Simulation summary

We ran r2SCAN+U on beta-titanium trichloride and found that its magnetic moment is 0.0 μB per atom.
We ran r²SCAN on VTiLa₂O₆ (P2₁/c) and found that its formation energy is -3.5 eV per atom.